Calculated properties

PBEsol gives the (0 1 0) β-TaNO surface (10.1 Å film) a surface formation energy of 3.3 J/m2.
LDA predicts that neutral antisite Zr on the Ni sublattice (Zr_Ni) (16-fold site) in intermetallic ZrNi5 (space group F-43m) (24-atom cell) has a N(E) within ~0.4 eV of EF of 0.814 states/eV per atom.